Q: What does r²SCAN+rVV10 give for an epitaxial Ru film lattice-matched in plane to single-layer WS2 (θ = 1 ML)?
A: The electron work function is 4.91 eV, the shortest bond from the contact layer to a substrate S atom is 2.28 Å, the Bader charge per atom in the first layer is 0.21 e, the magnitude of the Hirshfeld spin moment per top-layer atom is 1.26 Bohr magnetons and the d-band center of the top layer relative to the Fermi level is -1.38 eV.

Q: What does HSE06//r²SCAN+rVV10 give for a single Mo adatom on monolayer MoSe2 (remark: the same calculation in r2SCAN+rVV10 missed its lab check on barriers; functionals disagree on its spin)?
A: The ΔE_hop, easy direction is 0.096 eV.

Q: What does scalar-relativistic r²SCAN give for the O–Tl pair (neutral atoms, isolated) (lowest state identified, spin-unrestricted SCF)?
A: The number of excess majority-spin electrons at a distance of 0.5 Å is 1, the number of excess majority-spin electrons at a distance of 0.6 Å is 1, the number of excess majority-spin electrons at a distance of 0.7 Å is 1, the number of excess majority-spin electrons at a distance of 0.8 Å is 1, the number of excess majority-spin electrons at a distance of 0.9 Å is 1 and the number of excess majority-spin electrons at a distance of 1 Å is 1.

Q: What does ωB97M-V//ωB97X-D3(BJ) give for the gas-phase electron–NbF5(OH2) collision process yielding the NbF4(OH2)⁺ fragment ion, a neutral F atom and 2 free electrons (remark: not checked against measurements)?
A: The Eth (thermochemical, 0 K) is 12.68 eV.

Task: estimate the PBEsol on r²SCAN geometries result for the (111) ISF in ZnSe (F-43m, cubic) (in-plane biaxial strain of +2% (positive = tensile)).
Answer: electron potential energy discontinuity at the fault, positive if higher on the cation-face side 0.027 eV

Q: What does r²SCAN ΔSCF on r²SCAN+rVV10 geometries give for a surface Ti atom (bonded to 3 O, and to O of the adsorbate; 0.6 Å above the adsorbate-free surface's top heavy atom) beside adsorbed atomic O on TiN(111) with a complete O monolayer at the would-be N positions and 1/3 ML of H bound to O (adsorbed at an areal density of 1.08/nm²) (remark: its lab check passed, but had no case like this; an idealized termination; its calibration, in a metal, may not carry over; a bond of the surface opens)?
A: The binding energy Eb of the titanium 2p3/2 level with respect to the Fermi energy after calibration to one experimental line is 456.11 eV.

Task: estimate the r²SCAN molecular dynamics result for a primary knock-on nitrogen atom in Si3N4 (β-Si3N4 type, PKA site: off 3-fold axes, CN = 3 (Si), cell: 182 atoms, 0 K, recoil tilt from a bond (PKA→neighbor) ≈ 3°, angle to a bonded neighbor = 3°, to c = 90°, impact parameter b = 0.1 Å for Si at 1.7 Å along the recoil direction, E_PKA = 46.9 eV, one trajectory).
Answer: potential energy increase ΔU with respect to the ideal lattice after 293.87 fs 18.55 eV

Task: estimate the r²SCAN + T-matrix and Boltzmann transport result for a platinum-on-aluminum substitution in AlN (off-centre Pt configuration, q = -3, n_def = 1 × 10^20 cm^-3, phonon–electron scattering omitted) (remark: this method missed its lab check on dopants that give free carriers; the defect's scattering is probably a little low).
Answer: in-plane (⊥ c) lattice thermal conductivity at room temperature 73.8 W/m-K and κL ∥ c at room temperature 82.9 W/m-K

Q: What does r²SCAN+rVV10 give for the reaction HfCl4 → HfCl3* + Cl* at a full inhibitor layer of 3-hexyne (bound by hexyne + H* → C6H11*; 2.8 per nm²), less one molecule per cell, on Cu2O(100) with a bridging OH density of 5.6 nm⁻², as a model of the native oxide on Cu (1.43 nm² supercell) (remark: not checked against measurements; from a constrained structure, not a true saddle)?
A: The TS energy relative to separated reactants is -1.36 eV, the Ea from the adsorbed state is 0.07 eV and the change in transition-state energy on inhibition, inhibited minus uninhibited, most favourable site on each surface is -0.13 eV.

Task: estimate the transition-state theory on HSE06-D3(BJ)//r²SCAN+rVV10 result for the etch step (*Si)(*SiH)2Si(OH) + H2O(g) + H2O(g) → (*SiH)2Si(OH)2 + *SiH + H2O(g) (H2O breaking the Si-Si back bond, with a second H2O as the proton's relay) on Si(110) with a monolayer of H (one on each outermost Si atom) (1.25 nm² surface cell) (remark: r2SCAN+rVV10 missed its lab check on barriers; a higher saddle may lie on the way).
Answer: log₁₀[k(25 °C)/s⁻¹] for reaction from the adsorbed complex -16.9, log₁₀[k(250 °C)/s⁻¹] for reaction from the adsorbed complex -5.1 and log₁₀[k(600 °C)/s⁻¹] for reaction from the adsorbed complex 1.1

Task: estimate the r²SCAN result for an O atom (bonded to 2 Ga and 2 Zn; 3.47 Å from the defect) at an O vacancy holding one H (charge +1; as H on metal; the missing O was bonded to 2 Ga and 2 Zn; nearest metals Zn at 1.6 Å, Zn at 1.9 Å, Ga at 3.1 Å, Zn at 3.1 Å and Ga at 3.2 Å) in amorphous gallium zinc oxide with an atomic Ga:Zn ratio of 1:1 (remark: such values missed their lab check; a learned potential made the glass; includes a lasting rearrangement of the glass).
Answer: oxygen-17 quadrupolar coupling C_Q -3.39 MHz and electric field gradient asymmetry parameter 0.53

Q: What does HSE give for wurtzite Al0.67Sc0.33N with 4.17% Lu on the cation sublattice (zero external stress, random alloy modelled by one Al30Sc16Lu2N48 SQS) (remark: the same calculation in r2SCAN+rVV10 missed its lab check)?
A: The k_t² is 23.4 %.

Task: estimate the r²SCAN+rVV10//rev-vdW-DF2 result for the (211) surface of Al3Ti (I4/mmm) (outer planes as cut: Al/Al/Ti/Al at depths of 0.0/0.4/0.8/1.3 Å, axes: 3.8 × 3.8 × 8.6 Å) (remark: not checked against measurements; the surface reconstructs far from this termination).
Answer: γ_surf (at mid-range chemical potentials) 2.20 J m-2

Q: What does RPBE//r²SCAN+rVV10 give for the ligand transfer F* + AlCl3 → Cl* + AlFCl2, which hands Cl to a top Zr atom (originally bonded to 5 F and 3 O) on F-terminated m-ZrO2(-111) (18.0 F nm⁻²) (1.33 nm² surface cell) (remark: r2SCAN+rVV10 missed its lab check on barriers; a higher saddle may lie on the way; the starting site has a lower form; the surface is metastable, as it has a lower form)?
A: The intrinsic activation energy (relative to the adsorbed reactant) is 0.97 eV, the TS energy relative to separated reactants is 1.18 eV, the reverse barrier height referenced to the adsorbed products is 0.05 eV and the largest cumulative energy rise from any state to a later one on the reaction and desorption pathway is 1.18 eV.

Q: What does r²SCAN+rVV10 give for the reaction Si-N + HF → Si-F + H-N of one molecule with one Si-N bond in Si-rich hydrogenated amorphous silicon nitride (a-SiN:H, 13 at.% H, Si52N56H16 supercell) (at the transition state for one representative 1.75 Å Si–N bond, attacked Si coordinated by 4 N, leaving N by 3 Si at 118° and 127° to that bond) (remark: the glass is a bond-switching model; the attacked bond doesn't fully break; a higher saddle may lie on the way)?
A: The imaginary frequency (rest of the glass fixed) is 169 1/cm, the distance between the attacked Si and the leaving N is 1.88 Å, the r(Si_attacked–F_molecule) is 2.17 Å, the separation of the migrating hydrogen from the molecule-derived fluorine is 1.47 Å and the N(leaving)–H(transferred) distance is 1.08 Å.

Task: estimate the PBE0-D3(BJ)/SMD//B3LYP-D4 result for the aqueous reaction Si(NH2)F2-N(SiH3)2 + HF2⁻ (Si–N scission, SiN_x cluster model) (associative pathway, 3 additional explicit waters, etchant concentration 1 mol/L) (remark: this method missed its lab check; the change with temperature is unreliable; probably overstates the barrier, as another protonated group would leave first; ωB97M-V's Si-N barriers are far below those from measured etch rates).
Answer: log10 of the pseudo-first-order Eyring rate constant per bond in s⁻¹ at 80 °C and 1 mol/L etchant 3.4

Task: estimate the r²SCAN on r²SCAN+rVV10 geometries result for a surface W atom (bonded to H and 10 W, and to C and Si of the adsorbate; 0.1 Å above the adsorbate-free surface's top heavy atom; one of 2 alike) beside reacted SiHMe3 (split into C3H9Si (on W) and H (on W)) on adsorbate-free W(110) (adsorbed at an areal density of 0.88/nm²) (remark: other products may be lower).
Answer: ground-state QTAIM charge of W 0.13 e and Bader atomic charge q(W) in the core-hole final state, hole charge counted -0.47 e

Q: What does optB88-vdW//rev-vdW-DF2 give for the reaction 2 Al(CH3)3(g) + 5 MoO2I2(g) → Mo(s) + 4 MoOI2(g) + 2 AlI(g) + 6 CO(g) + 9 H2(g) (remark: this method missed its lab check, putting depositions too far uphill)?
A: The electronic reaction energy ΔEr is 19.96 eV, the reaction Gibbs energy at 200 °C with all gaseous species at partial pressures of 1 bar is 9.09 eV, the reaction Gibbs energy at 300 °C with all gaseous species at partial pressures of 1 bar is 7.22 eV and the reaction Gibbs energy at 400 °C with all gaseous species at partial pressures of 1 bar is 5.33 eV.

Task: estimate the r²SCAN result for an O atom (bonded to 2 In and 2 Zn; 2.75 Å from the defect) at an O vacancy holding one H (charge +1; as H on metal; the missing O was bonded to 1 In and 2 Zn; nearest metals Zn at 1.8 Å, Zn at 1.9 Å, In at 2.8 Å, Zn at 2.8 Å and Zn at 3.3 Å) in amorphous In-Ga-Zn-O (In:Ga:Zn = 1:1:2) (remark: not checked against measurements; a learned potential made the glass; without the cell's charged background, about 0.2 eV higher per unit of positive charge; with the core hole its sign may differ).
Answer: initial-state chemical shift of the O 1s binding energy from its mean in the defect-free film 0.25 eV and initial-state ΔBE(O 1s) vs. the same atom without the defect 0.21 eV

Q: What does optB88-vdW//rev-vdW-DF2 give for NH2 on F/Ir(111) at an F precoverage of 7.8 atoms/nm² (surface cell area 1.03 nm²) (remark: the same calculation in rev-vdW-DF2 missed its lab check on clean surfaces)?
A: The energy of formation from NH3(g) and H2(g) is -1.04 eV and the weakening of adsorption relative to the clean surface (positive if weaker) is -0.57 eV.

Q: What does HSE06 on r²SCAN geometries give for an O atom (bonded to 3 In and 1 Zn at 2.02 to 2.30 Å) in amorphous InGaZnO4 (defect-free, quenched sample 3) (remark: such values missed their lab check; a learned potential made the glass)?
A: The oxygen-17 quadrupolar coupling C_Q is 2.41 MHz.

Task: estimate the transition-state theory on PBE0-D3(BJ) result for the gas-phase reaction Ge(vinyl)Cl3 → GeHCl3 + C2H2 (remark: not checked against measurements).
Answer: log10 of the high-pressure-limit unimolecular rate constant k∞ in s⁻¹ at 200 °C -30.9, log10 of the high-pressure-limit unimolecular rate constant k∞ in s⁻¹ at 300 °C -23.2 and log10 of the high-pressure-limit unimolecular rate constant k∞ in s⁻¹ at 400 °C -17.7

Q: What does PBE0-D3(BJ) on r²SCAN+rVV10 geometries give for the reaction Si-CH3 + HF → Si-F + CH4 of one molecule with one Si-CH3 bond in organosilicate glass (SiCOH) with CH3/Si = 2/3 (Si27C18O45H54 model) (site selected as typical, Si–C distance 1.83 Å, first shell of 3 O and 1 C for the attacked Si, 3 H and 1 Si for the leaving C, Si–C–neighbor angles 108°, 111°, 113°) (remark: not checked against measurements; the glass is a bond-switching model)?
A: The pre-reaction complex (PRC) formation energy from the free gas molecule and the empty glass host is -0.31 eV.

Task: estimate the r²SCAN+rVV10 result for Hf on Zr's site in free-standing monolayer 1T-ZrSe2.
Answer: q at EF = E_VBM + Eg/2 0.00 e